Calculated properties

crystal	space group	case	functional	remark	theoretical band gap [eV]
KFeMo2O8(10-10) surface	P-3m1	14.8 Å slab	HSE06	doubtful: two programs disagree under PBEsol	2.33
Cu2GeSeTe2(010) surface	Imm2	12.3 Å slab	HSE06	-	0.00
Fr2RbSb(0001) surface	P63/mmc	18.0 Å slab	HSE06	-	0.41
Mg2GeSiN4	Pmn21	(110) surface, 8.4 Å film	r²SCAN+D3(BJ)-ATM	-	2.20
NbPtSi	Pnma	(110) surface, 9.8 Å film	HSE06	-	0.00
IrRhPd(10-10) surface	P-3m1	9.4 Å slab	PBEsol	-	0.00
Rb2ZrCl2I4(001) surface	C2/m	12.8 Å slab	sX-LDA	-	2.61
AgCuAl3(110) surface	I4mm	11.9 Å slab	HSE06	-	0.00
CsCrTe2	R-3m	(11-20) surface, 8.3 Å film	HSE06	-	0.50
CsCaI3	R-3c	-	HSE06	-	4.89
Mg2Ag2In	-	(100) surface slab, thickness: approx. 8 Å, indexing: ordered cell, substitution: Au for outermost Ag	HISS	-	0.00
Cs2CdSbH	P21/m	-	DD-RSH-CAM	-	2.27